Simulation summary

compound, space group, functional, calculated largest E_g near the Fermi energy [eV], calculated electronic gap between occupied and empty levels [eV]
ordered Sn0.8Ge0.2Se2, P-3m1, B3LYP+SOC, 1.134, 1.134